Calculated properties

formula	symmetry	case	theory	result
tetragonal GaAlP2	P-4m2	neutral antisite aluminum on the gallium sublattice (AlGa), 32-atom cell	PBE	mean outward shift of the defect site's first shell of neighbours -0.006 Å; largest shift of a host atom 0.006 Å
CrB-type BaPb	-	(001)-oriented surface, 7.2 Å film	PET-OMat-S (machine-learned potential)	surface energy 0.42 J/m2